Computed values

Within r2SCAN meta-GGA, Al2SiO5 (Cmcm) is found to have an a-axis lattice constant of 3.530 Å, a b of 9.182 Å, a cell parameter along the c axis of 9.083 Å, a crystal density of 3.656 g/cm³, a ⟨d_NN⟩ of 1.774 Å and an average distance from Al to its 6 nearest neighbors of 1.918 Å. In the lab, Al2SiO5 (andalusite, Pnnm) shows a density of 3.2 g/cm³ (293 K). Within HSE06 hybrid DFT, ordered Ga0.2Al0.8As0.4Sb0.6 (Cm) is found to have a calculated E_gap of 1.36 eV. Within r2SCAN meta-GGA, the (0001) face of In3Au2 (P63/mmc) (6.6 Å thick film) (remark: doubtful: the k-mesh, or the interpolation on it, may be too coarse) is found to have a workfunction of 3.85 eV. Within r2SCAN meta-GGA, a neutral Sr vacancy (site 2 of 2) in Sr3HfAl2O9 (P-3m1) (45-atom cell) is found to have a density of states within about 0.4 eV of the Fermi energy of 0.683 states/eV per atom. Cu2SiSe2S (Cmc21) was studied in DFT (PBEsol), where its directionally averaged hole effective mass (harmonic mean) equals 0.618 m_e and its mixing energy relative to Cu2SiS3 and Cu2SiSe3 in the Cmc21 structure equals 10.79 meV/atom. Within SG4, silicon at the gallium position (Si_Ga) (site 6 of 6) in AlGa6P2As5 (Cm) (1 of 12 replaced) (remark: doubtful: it includes the strain energy of another functional's geometry) is found to have an energy of substitution of 1.22 eV. Within HSE06 hybrid DFT, the (1 0 0) face of In2TeMoO8 (Cmmm) (10.1 Å thick film) (remark: doubtful: it includes the strain energy of another functional's geometry) is found to have a surface formation energy of 1.52 J m-2. ordered Cd0.25Zn0.75S0.5Te0.5 (P-4m2) was studied in r2SCAN+SOC, where its calculated maximum bandgap in the neighbourhood of the Fermi energy equals 1.170 eV and its calculated gap between the highest occupied and lowest unoccupied levels equals 1.170 eV. Sn2Fe3Ge (P6/mmm) was studied in r2SCAN meta-GGA (remark: not the ground state), where its density of states within about 0.4 eV of the Fermi energy equals 0.533 states/eV per atom, its spin polarisation near the Fermi level equals -8.70 % and its largest local spin magnetic moment μ_spin equals 2.546 μ_B. Within r2SCAN meta-GGA, the (1 1 0) face of PdRhSc2 (P4/mmm) (4.5 Å thick film) is found to have a workfunction of 3.57 eV. Gold at the cobalt position (Au_Co) in AlCuCoTa (P4mm) (1 of 8 replaced) was studied in HSE12s, where its density of states within about 0.4 eV of the Fermi energy equals 0.407 states/eV per atom. Within HSE06 hybrid DFT, the (1 0 0) face of VMoTiO6 (P42nm) (9.4 Å thick film) is found to have a calculated minimum direct band gap of 0.576 eV.